Calculated properties

Within DFT (PBEsol), a neutral La interstitial (La_{i}) in tetragonal InZn3Pd4La2 (P-4m2, no. 115) (supercell of 30 atoms) is found to have a DOS within ~0.4 eV of EF of 0.568 states/eV per atom.
trigonal WHfC (P31m, no. 157) was studied in BEEF-vdW, where its DOS within ~0.4 eV of EF equals 0.480 states/eV per atom.
orthorhombic AuNaGe (Imm2, no. 44) was studied in vdW-DF2, where its DOS within ~0.4 eV of EF equals 0.297 states/eV per atom.
Within vdW-DF3-opt2, orthorhombic Sn2AgAu3 (Cmcm, no. 63) is found to have a DOS within ~0.4 eV of EF of 0.383 states/eV per atom.